Simulation summary

r²SCAN+rVV10 predicts that the (0001) surface of Tl4As2O7 in P-3m1 has a surface energy of 0.37 J/m².

r2SCAN predicts that the (012) surface of NiPt3Si4 in P21/m (no spin) has a surface energy of 1.30 J/m².

PBEsol predicts that a (001)-oriented monoclinic AgBiPd$_{3}$ surface in P2$_{1}$/m has a surface energy of 1.15 J/m².

r2SCAN gives the (11-20) surface of BeSe in P63/mmc a surface energy of 0.12 J/m².